{"formula": "double perovskite Ba2CaTeO6", "case": "(110) face, film thickness 5.9 Å", "xc": "MS0", "CBM depth below vacuum [eV]": 2.43}